First-principles data

tetragonal Cd5OTe4 in #119 was studied in r2SCAN0, where its theoretical E_g equals 2.09 eV.
Within MS-PBEl, CaIr2In7 in I4/mmm is found to have a theoretical E_g of 0.00 eV.